First-principles data

- Ga4Se5S in Cm, monoclinic: DFT-r2SCAN average volume per atom 27.2 Å3/atom